Simulation summary

formula  system  theory  remark  result
m-HfO2 (010) slab in vacuum (P21/c, 2 cation layers)  uncovered surfaces  one-shot HSE06 on r²SCAN+rVV10 orbitals and geometries  not checked against measurements; it may have no barrier to the lower form; only metastable; the k-mesh can miss a band edge  mean IE of the two faces 8.27 eV; EA (average of both surfaces) 3.30 eV; theoretical band gap (counting any surface states) 4.97 eV
freestanding ZrO2 membrane with (001) faces and 7 cation layers, derived from the polar oIII polymorph (Pca2_1)  uncapped clean surfaces, c-axis polar, sides named for the polarization inherited from the bulk on cutting  HSE06 on r²SCAN+rVV10 geometries  not checked against measurements; the film left that phase as it relaxed, and what it became depends on the search; the k-mesh can miss a band edge  ionisation energy of the positively polarised face 8.12 eV; ionisation energy at the polarisation's negative face 8.06 eV; P+ surface electron affinity 3.05 eV; electron affinity (negative polarization face) 3.00 eV; theoretical band gap (counting any surface states) 5.06 eV
m-Hf0.5Zr0.5O2 (011) slab in vacuum (P21/c, 7 cation layers)  bare, with alternating planes of hafnium and zirconium  r²SCAN+rVV10  the same calculation in HSE06 missed its lab check; the k-mesh can miss a band edge  ionization energy from the bulk VBM at the surface with the higher vacuum level 6.73 eV; IP (bulk VBM, lower-vacuum-level side) 6.33 eV